With LAK + Boltzmann transport with a constant mean free path, we obtain for Ta3Al2C (P4_132, cubic) (geometry optimized at the r²SCAN level) (remark: not checked against measurements) a transverse orbital magnetoresistance Δρ/ρ (averaged over three axes, with field times mean free path at 100 T nm) of 4.3 %, a transverse orbital magnetoresistance Δρ/ρ (averaged over three axes, with field times mean free path at 1000 T nm) of 150 %, a longitudinal orbital magnetoresistance Δρ/ρ (averaged over three axes, with field times mean free path at 100 T nm) of 1.6 % and a longitudinal orbital magnetoresistance Δρ/ρ (averaged over three axes, with field times mean free path at 1000 T nm) of 22 %.
With r2SCAN + SOC + Boltzmann transport with a constant mean free path, we obtain for Ba2Pd (Pnma, orthorhombic) (r2SCAN-optimized geometry with lattice parameters b < a < c) (remark: not checked against measurements) a transverse orbital magnetoresistance Δρ/ρ (averaged over three axes, with field times mean free path at 100 T nm) of 3.4 %, a transverse orbital magnetoresistance Δρ/ρ (averaged over three axes, with field times mean free path at 1000 T nm) of 86 %, a longitudinal orbital magnetoresistance Δρ/ρ (averaged over three axes, with field times mean free path at 100 T nm) of 1.1 % and a longitudinal orbital magnetoresistance Δρ/ρ (averaged over three axes, with field times mean free path at 1000 T nm) of 19 %.
With LAK + Boltzmann transport with a constant mean free path, we obtain for V3B2 (P4/mbm, tetragonal) (geometry optimized at the r²SCAN level) (remark: not checked against measurements) a transverse orbital magnetoresistance Δρ/ρ (averaged over three axes, with field times mean free path at 100 T nm) of 1.4 %, a transverse orbital magnetoresistance Δρ/ρ (averaged over three axes, with field times mean free path at 1000 T nm) of 31 %, a longitudinal orbital magnetoresistance Δρ/ρ (averaged over three axes, with field times mean free path at 100 T nm) of 0.39 % and a longitudinal orbital magnetoresistance Δρ/ρ (averaged over three axes, with field times mean free path at 1000 T nm) of 5.9 %.
Calculations on Zr2Al4C5 (R-3m) (r2SCAN structure) with LAK + Boltzmann transport with a constant mean free path (remark: not checked against measurements) yield a transverse orbital magnetoresistance Δρ/ρ (averaged over three axes, with field times mean free path at 100 T nm) of 1.6 %, a transverse orbital magnetoresistance Δρ/ρ (averaged over three axes, with field times mean free path at 1000 T nm) of 55 %, a longitudinal orbital magnetoresistance Δρ/ρ (averaged over three axes, with field times mean free path at 100 T nm) of 0.63 % and a longitudinal orbital magnetoresistance Δρ/ρ (averaged over three axes, with field times mean free path at 1000 T nm) of 11 %.
With r2SCAN + Boltzmann transport with a constant mean free path, we obtain for rutile TaO2 (P4_2/mnm, tetragonal) (geometry optimized at the r²SCAN level) (remark: not checked against measurements; the lattice has imaginary phonons at 295 K in one or more functionals) a transverse orbital magnetoresistance Δρ/ρ (averaged over three axes, with field times mean free path at 100 T nm) of 0.19 %, a transverse orbital magnetoresistance Δρ/ρ (averaged over three axes, with field times mean free path at 1000 T nm) of 12 %, a longitudinal orbital magnetoresistance Δρ/ρ (averaged over three axes, with field times mean free path at 100 T nm) of 0.15 % and a longitudinal orbital magnetoresistance Δρ/ρ (averaged over three axes, with field times mean free path at 1000 T nm) of 7.7 %.
Calculations on AgAuCd2 (Fm-3m, cubic) (geometry optimized at the r²SCAN level) with r2SCAN + Boltzmann transport with a constant mean free path (remark: not checked against measurements; the lattice has imaginary phonons at 295 K in one or more functionals) yield a transverse orbital magnetoresistance Δρ/ρ (averaged over three axes, with field times mean free path at 100 T nm) of 0.59 %, a transverse orbital magnetoresistance Δρ/ρ (averaged over three axes, with field times mean free path at 1000 T nm) of 22 %, a longitudinal orbital magnetoresistance Δρ/ρ (averaged over three axes, with field times mean free path at 100 T nm) of 0.35 % and a longitudinal orbital magnetoresistance Δρ/ρ (averaged over three axes, with field times mean free path at 1000 T nm) of 12 %.
With LAK + Boltzmann transport with a constant mean free path, we obtain for MoSi2-type Zr2Pd (I4/mmm, tetragonal) (geometry optimized at the r²SCAN level) (remark: not checked against measurements) a transverse orbital magnetoresistance Δρ/ρ (averaged over three axes, with field times mean free path at 100 T nm) of 0.61 %, a transverse orbital magnetoresistance Δρ/ρ (averaged over three axes, with field times mean free path at 1000 T nm) of 23 %, a longitudinal orbital magnetoresistance Δρ/ρ (averaged over three axes, with field times mean free path at 100 T nm) of 0.31 % and a longitudinal orbital magnetoresistance Δρ/ρ (averaged over three axes, with field times mean free path at 1000 T nm) of 12 %.
With r2SCAN + Boltzmann transport with a constant mean free path, we obtain for Y2Au2In (P4/mbm, tetragonal) (geometry optimized at the r²SCAN level) (remark: not checked against measurements) a transverse orbital magnetoresistance Δρ/ρ (averaged over three axes, with field times mean free path at 100 T nm) of 3.1 %, a transverse orbital magnetoresistance Δρ/ρ (averaged over three axes, with field times mean free path at 1000 T nm) of 57 %, a longitudinal orbital magnetoresistance Δρ/ρ (averaged over three axes, with field times mean free path at 100 T nm) of 1.9 % and a longitudinal orbital magnetoresistance Δρ/ρ (averaged over three axes, with field times mean free path at 1000 T nm) of 20 %.